First-principles data

LAK on r2SCAN geometries gives an In atom (bonded to 5 O at 2.11 to 2.21 Å) (the lower in coupling of 2 such) in amorphous indium gallium zinc oxide with an atomic ratio of In:Ga:Zn = 2:3:1 (melt-quench model no. 2, without defects) (remark: such values missed their lab check, which had only other elements; a learned potential made the glass) a QCC C_Q for In-115 of -121 MHz. HSE06 on r2SCAN geometries predicts that an In atom (bonded to 6 O; 3.79 Å from the defect) at interstitial H (charge +1; as a hydroxyl; nearest metals In at 2.4 Å, In at 2.6 Å, Ga at 2.9 Å, In at 3.0 Å and Ga at 3.1 Å) in non-crystalline InGaZnO4 (remark: such values missed their lab check, which had only other elements; a learned potential made the glass) has a QCC C_Q for In-115 of -66 MHz.